{"formula": "ZrTi3Ni8", "sg": "Immm, orthorhombic", "xc": "r²SCAN", "crystal density [g/cm^3]": 7.678, "⟨dNN⟩ [Å]": 2.499, "cell length a [Å]": 4.374, "length of lattice vector b [Å]": 7.940, "lattice constant c [Å]": 8.772, "average bond length from Ti to its 10 closest atoms [Å]": 2.561}
{"formula": "InAlPSb", "sg": "Cm, monoclinic", "xc": "r²SCAN", "crystal density [g/cm^3]": 4.497, "⟨dNN⟩ [Å]": 2.534, "cell length a [Å]": 15.58, "length of lattice vector b [Å]": 4.252, "lattice constant c [Å]": 7.364, "β angle of the conventional unit cell [degrees]": 116.9}
{"formula": "Mg4HfZr3Rh4Ga4", "sg": "P-43m, cubic", "xc": "r²SCAN", "crystal density [g/cm^3]": 7.616, "⟨dNN⟩ [Å]": 2.782, "cell length a [Å]": 6.466, "average bond length from Hf to its 8 closest atoms [Å]": 2.768, "average bond length from Zr to its 8 closest atoms [Å]": 2.811}
{"formula": "Co2Ag5Al", "sg": "P4mm, tetragonal", "xc": "r²SCAN", "crystal density [g/cm^3]": 9.266, "⟨dNN⟩ [Å]": 2.679, "cell length a [Å]": 2.849, "lattice constant c [Å]": 15.11, "average bond length from Ag to its 12 closest atoms [Å]": 2.850}
{"formula": "CsRb3KNaAs2", "sg": "P3m1, trigonal", "xc": "HSE", "crystal density [g/cm^3]": 3.133, "⟨dNN⟩ [Å]": 3.496, "cell length a [Å]": 5.710, "lattice constant c [Å]": 11.28, "average bond length from Rb to its 11 closest atoms [Å]": 3.775, "average bond length from Cs to its 11 closest atoms [Å]": 3.823}
{"formula": "Sn3GeCSi7", "sg": "Cm, monoclinic", "xc": "GGA-PBEsol", "crystal density [g/cm^3]": 4.216, "⟨dNN⟩ [Å]": 2.277, "cell length a [Å]": 12.69, "length of lattice vector b [Å]": 3.865, "lattice constant c [Å]": 11.20, "β angle of the conventional unit cell [degrees]": 114.0}
{"formula": "Sr6SnGeO2", "sg": "Imm2", "xc": "GGA-PBEsol", "crystal density [g/cm^3]": 4.804, "⟨dNN⟩ [Å]": 2.695, "cell length a [Å]": 7.150, "length of lattice vector b [Å]": 10.10, "lattice constant c [Å]": 7.168, "average bond length from Ge to its 12 closest atoms [Å]": 3.579}
{"formula": "Ba2Pb2TaNb3O12", "sg": "I4mm, tetragonal", "xc": "r²SCAN", "crystal density [g/cm^3]": 8.195, "⟨dNN⟩ [Å]": 2.192, "cell length a [Å]": 5.765, "lattice constant c [Å]": 16.35, "average bond length from Ta to its 6 closest atoms [Å]": 2.019, "average bond length from Nb to its 6 closest atoms [Å]": 2.047}
{"formula": "CsKSiF6", "sg": "F-43m, cubic", "xc": "GGA-PBEsol", "crystal density [g/cm^3]": 3.331, "⟨dNN⟩ [Å]": 2.008, "cell length a [Å]": 8.556, "average bond length from K to its 12 closest atoms [Å]": 3.055, "average bond length from Cs to its 12 closest atoms [Å]": 3.055}
{"formula": "W2OsTe4", "sg": "P-1, triclinic", "xc": "HSE", "crystal density [g/cm^3]": 9.885, "⟨dNN⟩ [Å]": 2.670, "cell length a [Å]": 7.078, "length of lattice vector b [Å]": 7.080, "lattice constant c [Å]": 7.216, "average bond length from W to its 9 closest atoms [Å]": 2.739}
{"formula": "Zn3CoTe4O12", "sg": "P-1", "xc": "HSE", "crystal density [g/cm^3]": 6.487, "⟨dNN⟩ [Å]": 1.935, "cell length a [Å]": 5.396, "length of lattice vector b [Å]": 6.003, "lattice constant c [Å]": 7.568, "average bond length from Co to its 6 closest atoms [Å]": 2.172}
{"formula": "LaY5P2As4", "sg": "C2/m, monoclinic", "xc": "r²SCAN", "crystal density [g/cm^3]": 5.248, "⟨dNN⟩ [Å]": 2.891, "cell length a [Å]": 7.154, "length of lattice vector b [Å]": 12.39, "lattice constant c [Å]": 7.154, "β angle of the conventional unit cell [degrees]": 109.5}
{"formula": "K2CdGeS4", "sg": "I-42m, tetragonal", "xc": "HSE", "crystal density [g/cm^3]": 3.226, "⟨dNN⟩ [Å]": 2.533, "cell length a [Å]": 7.801, "lattice constant c [Å]": 6.621, "average bond length from S to its 2 closest atoms [Å]": 2.410}
{"formula": "Hf2ZrTiPd4Ge8", "sg": "I4mm", "xc": "r²SCAN", "crystal density [g/cm^3]": 9.286, "⟨dNN⟩ [Å]": 2.661, "cell length a [Å]": 5.461, "lattice constant c [Å]": 18.02, "average bond length from Ti to its 12 closest atoms [Å]": 2.902, "average bond length from Zr to its 12 closest atoms [Å]": 2.915}
{"formula": "La4Ni4Fe3RuAl8", "sg": "I-42m, tetragonal", "xc": "GGA-PBEsol", "crystal density [g/cm^3]": 6.093, "⟨dNN⟩ [Å]": 2.556, "cell length a [Å]": 5.984, "lattice constant c [Å]": 19.41, "average bond length from Ru to its 4 closest atoms [Å]": 2.455, "average bond length from Fe to its 4 closest atoms [Å]": 2.410}
{"formula": "Mn4Co8SiGe3", "sg": "Pm-3m, cubic", "xc": "GGA-PBEsol", "crystal density [g/cm^3]": 8.722, "⟨dNN⟩ [Å]": 2.422, "cell length a [Å]": 5.630, "average bond length from Si to its 8 closest atoms [Å]": 2.407, "average bond length from Ge to its 8 closest atoms [Å]": 2.448}
{"formula": "Sn3GeTe4", "sg": "Amm2, orthorhombic", "xc": "r²SCAN+rVV10", "crystal density [g/cm^3]": 6.249, "⟨dNN⟩ [Å]": 2.903, "cell length a [Å]": 6.230, "length of lattice vector b [Å]": 6.241, "lattice constant c [Å]": 12.84, "average bond length from Ge to its 6 closest atoms [Å]": 3.100}
{"formula": "Ti8C6SbAs", "sg": "P2/m, monoclinic", "xc": "r²SCAN", "crystal density [g/cm^3]": 5.531, "⟨dNN⟩ [Å]": 2.202, "cell length a [Å]": 5.430, "length of lattice vector b [Å]": 3.143, "lattice constant c [Å]": 11.60, "β angle of the conventional unit cell [degrees]": 98.82}
{"formula": "Zr8Pt2In3Ga3", "sg": "I4/mmm, tetragonal", "xc": "r²SCAN", "crystal density [g/cm^3]": 8.769, "cell length a [Å]": 4.365, "lattice constant c [Å]": 33.26, "average bond length from In to its 12 closest atoms [Å]": 3.066, "average bond length from Ga to its 12 closest atoms [Å]": 3.066}
{"formula": "MnNiCd6", "sg": "P4/mmm", "xc": "GGA-PBEsol", "crystal density [g/cm^3]": 9.208, "⟨dNN⟩ [Å]": 2.901, "cell length a [Å]": 5.863, "lattice constant c [Å]": 4.134, "average bond length from Cd to its 12 closest atoms [Å]": 2.929}
{"formula": "Ru4Ir3RhCo2", "sg": "C2, monoclinic", "xc": "GGA-PBEsol", "crystal density [g/cm^3]": 15.37, "⟨dNN⟩ [Å]": 2.533, "cell length a [Å]": 4.569, "length of lattice vector b [Å]": 13.15, "lattice constant c [Å]": 4.569, "β angle of the conventional unit cell [degrees]": 109.0}
{"formula": "CoRuCuAl3", "sg": "I4/mmm", "xc": "r²SCAN", "crystal density [g/cm^3]": 6.739, "⟨dNN⟩ [Å]": 2.509, "cell length a [Å]": 4.145, "lattice constant c [Å]": 17.46, "average bond length from Ru to its 14 closest atoms [Å]": 2.690, "average bond length from Co to its 14 closest atoms [Å]": 2.692}
{"formula": "Sc2Al4As5Se", "sg": "C2, monoclinic", "xc": "GGA-PBEsol", "crystal density [g/cm^3]": 4.745, "⟨dNN⟩ [Å]": 2.614, "cell length a [Å]": 6.571, "length of lattice vector b [Å]": 11.29, "lattice constant c [Å]": 6.573, "β angle of the conventional unit cell [degrees]": 110.8}
{"formula": "Fe2In3GaSe8", "sg": "C2", "xc": "GGA-PBEsol", "crystal density [g/cm^3]": 5.319, "⟨dNN⟩ [Å]": 2.443, "cell length a [Å]": 8.030, "length of lattice vector b [Å]": 11.20, "lattice constant c [Å]": 8.035, "β angle of the conventional unit cell [degrees]": 90.02}